Simulation summary

Q: What does DFT (LDA) give for Fe8CN (Fm-3m) (remark: doubtful: it includes the strain energy of another functional's geometry)?
A: The formation energy from the elements is 0.0 eV per atom.

Task: estimate the DFT (PBE) result for GeSi3 (R3m).
Answer: formation energy from the elements 0.0 eV per atom

Task: estimate the DFT (LDA) result for Hf2CaSnO6 (Amm2).
Answer: formation energy from the elements -3.3 eV per atom

Task: estimate the DFT (r2SCAN) result for Al4N3P (P-43m).
Answer: formation energy from the elements -1.1 eV per atom

Q: What does MACE-MPA-0 (machine-learned potential) give for Cd2RbKO3 (R-3m)?
A: The formation energy from the elements is -0.9 eV per atom.

Q: What does DFT (PBEsol) give for SnZrBa2O6 (P4/mmm)?
A: The formation energy from the elements is -2.9 eV per atom.

Q: What does DFT (PBE) give for Cs3La3Si2I4 (Cc)?
A: The formation energy from the elements is -0.9 eV per atom.

Q: What does DFT (LDA) give for GaB2N3 (Cmcm) (remark: doubtful: it includes the strain energy of another functional's geometry)?
A: The formation energy from the elements is -0.8 eV per atom.

Task: estimate the LAK result for Sn2LaLiO6 (Pmm2) (remark: doubtful: it includes the strain energy of another functional's geometry).
Answer: formation energy from the elements -2.4 eV per atom

Task: estimate the DFT (PBE) result for Ru2Cu2AsSb (P4mm).
Answer: formation energy from the elements 0.0 eV per atom

Q: What does SCAN give for Chevrel-phase TlMo6S8 (remark: doubtful: it includes the strain energy of another functional's geometry)?
A: The formation energy from the elements is -0.7 eV per atom.

Task: estimate the DFT (PBEsol) result for MgBaSi (P4/nmm).
Answer: formation energy from the elements -0.4 eV per atom

Q: What does DFT (PBE) give for Cd2SrSb2 (P-3m1)?
A: The formation energy from the elements is -0.5 eV per atom.

Q: What does DFT (PBEsol) give for SrMgSeTe (R3m)?
A: The formation energy from the elements is -1.4 eV per atom.

Q: What does DFT (PBE) give for Ni5Pd (P-6m2)?
A: The formation energy from the elements is 0.1 eV per atom.

Q: What does rev-vdW-DF2 give for VWSe3Te (P3m1)?
A: The formation energy from the elements is -0.5 eV per atom.

Task: estimate the SCAN result for GaIn3P4 (P3m1) (remark: doubtful: it includes the strain energy of another functional's geometry).
Answer: formation energy from the elements -0.3 eV per atom

Task: estimate the LAK result for Ga2In2Sb3As (R3m) (remark: doubtful: it includes the strain energy of another functional's geometry).
Answer: formation energy from the elements -0.3 eV per atom

Q: What does PBEsol+D3(BJ) give for Al3InP2As2 (I212121) (remark: doubtful: it includes the strain energy of another functional's geometry)?
A: The formation energy from the elements is -0.4 eV per atom.

Task: estimate the DFT (LDA) result for MoSeTe (R3m).
Answer: formation energy from the elements -0.5 eV per atom

Task: estimate the MS2 result for CrFeInO4 (R3m) (remark: doubtful: it includes the strain energy of another functional's geometry).
Answer: formation energy from the elements -1.6 eV per atom

Task: estimate the SevenNet-l3i5 (machine-learned potential) result for Sr2PtSeO6 (C2/m).
Answer: formation energy from the elements -1.5 eV per atom

Task: estimate the DFT (PBE) result for Mn9SmMg2 (P63/mmc).
Answer: formation energy from the elements 0.2 eV per atom

Task: estimate the DFT (r2SCAN) result for AgAuY2Sb4 (P-4m2).
Answer: formation energy from the elements -0.7 eV per atom

Task: estimate the PBE+D3(BJ) result for Sn5CdO6 (Cm).
Answer: formation energy from the elements -1.3 eV per atom

Task: estimate the DFT (PBE) result for ZrHfBa2As4 (P4mm) (remark: doubtful: it includes the strain energy of another functional's geometry).
Answer: formation energy from the elements -1.1 eV per atom

Q: What does rVV10 give for AlB2Sb3 (Amm2)?
A: The formation energy from the elements is 0.8 eV per atom.

Task: estimate the DFT (PBEsol) result for AuInTeSe (R3m).
Answer: formation energy from the elements -0.2 eV per atom

Task: estimate the TPSS result for Al2AsP (R-3m) (remark: doubtful: it includes the strain energy of another functional's geometry).
Answer: formation energy from the elements -0.3 eV per atom

Task: estimate the DFT (PBE) result for Fe2PtNi (P2/m).
Answer: formation energy from the elements -0.1 eV per atom

Q: What does DFT (PBE) give for Bi2SnMg (R3m)?
A: The formation energy from the elements is 0.0 eV per atom.

Task: estimate the DFT (LDA) result for Pd2Te2SeS (P3m1) (P3m1-ordered, unlike-pair fraction 25%).
Answer: formation energy from the elements -0.3 eV per atom